Computed values

interstitial hydrogen near the interface between amorphous HfO2 and monolayer MoS2, amorphous HfO2 layer, 5.4 Å away from interface 2, bonded to 1 oxygen when the charge is +1 and to 3 hafnium when it is -1 by HISS (remark: one site in one model; shallow levels aren't counted) -> lowest-energy charge state throughout the monolayer MoS2 gap 1 e